First-principles data

With r2SCAN+rVV10 with dielectric-dependent hybrid r2SCAN band edges, we obtain for P-4m2 CdZnTe2(100) [zincblende (110)] on F-43m InSb(110) (remark: not checked against measurements) a valence band lineup (CdZnTe2 measured from InSb) of -0.83 eV and a conduction band lineup (CdZnTe2 measured from InSb) of 0.91 eV. With r2SCAN+rVV10 with HSE06 band edges, we obtain for Fm-3m K2SiF6(111) on R-3 In6WO12(0001) a valence band lineup (K2SiF6 measured from In6WO12) of -2.14 eV and a conduction band lineup (K2SiF6 measured from In6WO12) of 4.34 eV.